formula	symmetry	functional	remark	ΔE_f [eV/atom]
Al4Au3Ca2Si2	Cmmm, #65	vdW-DF-cx	doubtful: it includes the strain energy of another functional's geometry	-0.6
Rh2AgAuP4O16	C2/m	r²SCAN	-	-1.6
BiRuSc2	P4/mmm, #123	LDA	doubtful: it includes the strain energy of another functional's geometry	-0.6
Co3Mn2Ni3	P4mm, #99	GGA-PBEsol	doubtful	0.0
PS3Sb	Pmn2_1, #31	rev-vdW-DF2	-	-0.2
As2Nb3P	Imm2, #44	vdW-DF-cx	doubtful: it includes the strain energy of another functional's geometry	-0.8
Ba2CrFO3	P4/nmm, #129	GGA-PBEsol	-	-2.7
Sb4SeTe3Ti4	C2, #5	r²SCAN	-	-0.6
Pt2Au3Ag2	C2/m	MACE-MPA-0 (machine-learned potential)	-	0.0
Cs2O4Os	I-42m, #121	LDA	doubtful: it includes the strain energy of another functional's geometry	-1.6
Ru4CoIr7	C2	HSE06	doubtful: it includes the strain energy of another functional's geometry	0.1
CrPt3	P6_3/mmc, #194	r2SCAN+rVV10	-	-0.2